Computed values

| Crystal | Symmetry | Theory | Remark | Magnetic moment per atom [Bohr magnetons per atom] |
|---|---|---|---|---|
| hexagonal Ba2TaW3N9 | P63/m, #176 | r2SCAN meta-GGA | - | 0.00 |
| La6YCd | P-62c | r2SCAN meta-GGA | - | 0.00 |
| orthorhombic K5Na2LiSi8 | P212121, #19 | r2SCAN meta-GGA | - | 0.00 |
| NdCrOSeS | C2/m | r2SCAN meta-GGA | 4f moments left out; the magnetic order is undecided | 0.60 |
| rhombohedral BeSi2C2 | R3m, #160 | r2SCAN meta-GGA | - | 0.00 |
| CaHgTi2O6 | R3 | r2SCAN meta-GGA | - | 0.00 |
| rhombohedral NiHf3S6 | R-3, #148 | r2SCAN meta-GGA | - | 0.00 |
| orthorhombic LaCu2O4 | Pmmm, #47 | r²SCAN+U | - | 0.00 |
| monoclinic nickel(III) oxide (Ni2O3) | P21/m, #11 | r²SCAN+U | the magnetic order is undecided | 0.40 |
| triclinic Sn8Si4TeSe5S10 | P1, #1 | r²SCAN+rVV10 | - | 0.00 |
| cubic Mg49Ge17Bi6Sb4 | F-43m, #216 | r2SCAN meta-GGA | - | 0.00 |
| Sc3Ti4N8 | R-3m | r2SCAN meta-GGA | - | 0.00 |
| orthorhombic GeSbSe | Pnna, #52 | r²SCAN+D4 | - | 0.00 |
| Y4PtGa12 | Im-3m | r2SCAN meta-GGA | - | 0.00 |
| cubic trifluorosulfonium tetrafluoroborate ((SF3)(BF4)) | P213, #198 | r²SCAN+rVV10 | - | 0.00 |
| Cs3LiZnSe2I2 | I-4m2 | r2SCAN meta-GGA | - | 0.00 |
| cubic K3BiTe3 | P213, #198 | r²SCAN+rVV10 | - | 0.00 |
| monoclinic BeTi4O9 | C2/c, #15 | r2SCAN meta-GGA | - | 0.00 |
| orthorhombic MgHg2Se3 | Cmc21, #36 | r²SCAN+rVV10 | - | 0.00 |
| orthorhombic lutetium tungstate | - | r²SCANh | - | 0.00 |
| tetragonal Ga13Sb8P5 | I-4, #82 | r2SCAN meta-GGA | - | 0.00 |
| orthorhombic Cs2WO3(SeO3) | Pnma, #62 | HSE06 hybrid DFT | - | 0.00 |
| Li2TaNbO4 | Pmma | r2SCAN meta-GGA | - | 0.00 |
| hexagonal LaSiAsO6 | P-6c2, #188 | r2SCAN meta-GGA | - | 0.00 |